Computed values

Task: estimate the HSE06 result for Au5Ag4Bi in P3m1 (on the lattice of Au5In4Bi).
Answer: N(E) within ~0.2 eV of E_F 0.320 states/eV per atom

Q: What does rVV10+SOC give for V2Pt2Se5Te3 in P3m1?
A: The largest on-site spin moment is 1.531 μ_B and the maximum magnitude of the site-projected orbital moment is 0.056 μ_B.